amorphous SiO2 with a surface OH density of 4.1 nm⁻², band of the skeletal bend at CH bonded to two C and Hf (mixed with the skeletal bend at Hf bonded to five C and three O; bend of CH bonded to two C and Hf; 2 modes per cell) at the reacting site after the step O-H* + (O)2Hf(C5H5)(NMe2)* → (O)3Hf(C5H5)* + HNMe2 (earlier: HfCp(NMe2)3 binds at O-H and loses NMe2 as HNMe2, then the grafted group loses NMe2 as HNMe2 to another O-H), A_cell = 1.5 nm² by GGA-PBEsol (remark: such values missed their lab check in r2SCAN+rVV10; one small patch, and a learned potential made the glass; the product may have lower forms) → intensity-weighted ⟨ν̃_harm⟩ 830 1/cm